Computed values

Compound & Case & Method & Remark & Isotropic ⁷³Ge hyperfine coupling a [MHz] & Axial ⁷³Ge hyperfine coupling b (A∥ = a + 2b) [MHz] \\
\hline
Ge (germanium) & Ge vacancy next to the H interstitial, at the measured lattice, charge -2, spin 1/2, about Cs symmetry, nucleus: Ge with 3 Ge at 2.47 to 2.54 Å and 1 H at 2.64 Å, with the most spin, mean of 2 alike & HSE06 & probably depends on the cell's size; sensitive to the k-mesh; the isotropic part lacks core polarization & -173 & -6.93 \\